Calculated properties

| crystal | theory | remark | rate per path of descending the step by a hop (25 °C) [s⁻¹] | rate per path of descending the step by a hop (100 °C) [s⁻¹] | rate per path of descending the step by a hop (250 °C) [s⁻¹] | rate per path of descending the step by a hop (400 °C) [s⁻¹] |
|---|---|---|---|---|---|---|
| single antimony adatom at the B-type step edge, with its triangular microfacet, on silver (111) | transition-state theory on r2SCAN+rVV10 | this method missed its lab check on barriers | 6.3 | 1300 | 530000 | 1.5e+07 |
| lone aluminum adatom at an A step on Al(111) whose edge has magnesium in every second site | transition-state theory on r2SCAN+rVV10 | this method missed its lab check on barriers; the adatom is metastable, as it's lower once it enters or rearranges the surface; the added element's arrangement is assumed | 1.1 | 450 | 430000 | 1.9e+07 |
| single tin adatom at the B-type step edge, with its triangular microfacet, on titanium (0001) | transition-state theory on RPBE with PBEsol's prefactor | the same calculation in r2SCAN+rVV10 missed its lab check on barriers; the adatom is metastable, as it's lower once it enters or rearranges the surface | 5.2e-07 | 0.0024 | 38 | 7900 |
| a single Sn adatom at an A step (with a square microfacet) of Rh(111) | transition-state theory on PBEsol | the same calculation in r2SCAN+rVV10 missed its lab check on barriers | 20000 | 750000 | 4.7e+07 | 4.7e+08 |